Simulation summary

Q: What does HSE give for Al3 Ge2 O14 Sb1 Sr3 (space group P321, no. 150)?
A: The least vertical distance from the electrons' band to the next, near its edge, in HSE06, up to 5 eV is 2.28 eV.

Q: What does r²SCAN give for the (1 1 4) facet of TaNb2B4 (tantalum niobium boride) (space group Immm, no. 71)?
A: The work function is 3.84 eV.

Q: What does r²SCAN give for CsSc3Te4 (cesium scandium telluride) (space group P-3m1, no. 164)?
A: The theoretical band gap is 0.00 eV.

Task: estimate the r²SCAN result for Sc3S2 (space group R-3m).
Answer: formation energy -1.69 eV per atom

Q: What does HSE give for Li3BiTe3 (lithium bismuth telluride) (space group R-3, no. 148)?
A: The theoretical least direct gap is 2.44 eV and the theoretical band gap with spin-orbit coupling is 1.35 eV.

Q: What does r²SCAN give for Y5Pb4 (space group Cmce)?
A: The volume is 29.7 Å³ per atom.

Task: estimate the r²SCAN result for Zr6MnTe2 (space group P-62m).
Answer: elongation of the equilibrium shape 1.31, flatness of the equilibrium shape 1, share of the equilibrium shape on its main form of face 54 %, mean surface energy of the equilibrium shape 1.27 J/m², formation energy of a 5 nm particle -0.327 eV per atom and sphericity of the equilibrium shape 0.94

Q: What does r²SCAN give for LaSc2O4 (lanthanum scandium oxide) (space group Cmcm, no. 63)?
A: The density is 5.46 g/cm³, the energy above competing phases is 71 meV/atom, the cohesive energy is 6.93 eV/atom and the states at Fermi level is 0.20 per eV per atom.

Q: What does GGA-PBEsol give for the (1 3 0) facet of Ba3CuGa2 intermetallic (space group C2/c, no. 15)?
A: The work function is 2.18 eV.

Q: What does r²SCAN give for the (100) surface of Cu8AlSi2 (space group Immm)?
A: The work function is 4.75 eV.

Q: What does the study of doping limits (r2SCAN, against HSE06's band edges) give for Cu2 Mg1 S2 Se2 Si1 (space group C2, no. 5)?
A: The n-type doping limit below the conduction-band bottom is 1.40 eV, the p-type doping limit above the valence-band top is 0.09 eV and the higher doping limit is 1.40 eV.

Q: What does GGA-PBEsol give for the (1 0 0) facet of γ-Nb4N3?
A: The work function is 3.25 eV.

Q: What does HSE give for SrHfP2 (space group R-3m)?
A: The volume is 22.7 Å³ per atom.

Task: estimate the r²SCAN result for the (111) surface of La6Ir3Ga (space group Amm2).
Answer: surface energy 0.71 J/m²

Task: estimate the r²SCAN result for La4Mg7Ge6 (space group C2/m).
Answer: elongation of the equilibrium shape 1.03, flatness of the equilibrium shape 1.098, share of the equilibrium shape on its main form of face 14 %, mean surface energy of the equilibrium shape 0.92 J/m², formation energy of a 5 nm particle -0.491 eV per atom and sphericity of the equilibrium shape 0.94

Q: What does r²SCAN give for the (010) surface of Ga3AlO6 (space group P-1)?
A: The ionization potential is 7.20 eV.